- gas-phase SiO(OH) fragmenting into Si(OH) and atomic oxygen: PBE0-D3(BJ)//ωB97X-D3(BJ) (remark: not checked against measurements) BDE at 0 K 5.58 eV
- gas-phase SeO(OH) fragmenting into Se(OH) and atomic oxygen: B2GP-PLYP-D3(BJ)//ωB97X-D3(BJ) (remark: not checked against measurements) BDE at 0 K 4.07 eV
- vapor-phase Ga(CF3) splitting into one gallium atom and CF3: ωB97M-V//ωB97X-D3(BJ) (remark: not checked against measurements) BDE at 0 K 2.84 eV
- gas-phase dissociation MoO2(OMe) → MoO2 + OCH3: r²SCAN-D4//ωB97X-D3(BJ) (remark: not checked against measurements) BDE at 0 K 4.35 eV
- gas-phase dissociation SbHMe2 → SbMe2 + H: r²SCAN-D4//ωB97X-D3(BJ) (remark: not checked against measurements) BDE at 0 K 2.73 eV
- gas-phase C2F fragmenting into CF and atomic carbon, parent molecule: fluoroethynyl radical: r²SCAN-D4//ωB97X-D3(BJ) (remark: not checked against measurements) BDE at 0 K 5.43 eV
- the gas-phase dissociation SiH(NH2) → SiH + NH2: ωB97M-V//ωB97X-D3(BJ) (remark: not checked against measurements) BDE at 0 K 4.58 eV
- the gas-phase dissociation SiH2FCl → SiH2F + Cl: ωB97M-V//ωB97X-D3(BJ) (remark: not checked against measurements) BDE at 0 K 4.95 eV